crystal; space group; case; theory; work function [eV]
CoAl2; Fm-3m; (331) surface, no spin; r2SCAN; 4.43
LaSm2Th4N7; P63/mmc; (11-22) surface; r2SCAN; 2.63
Ga2Ge2Se; I41/amd; (001) surface; r2SCAN; 4.69
Ba6SrBi3F8; P4/mmm; (101) surface; r2SCAN+rVV10; 2.14
Cu7Be6; R-3m; (10-11)-oriented surface; r2SCAN; 4.54
D03 FeCo3; -; (110)-oriented surface; r2SCAN; 4.84
Cs2BaIr; Cmcm; (023)-oriented surface; r2SCAN+rVV10; 1.93
CaCu2Al; P63/mmc; (0001) surface; r2SCAN; 2.33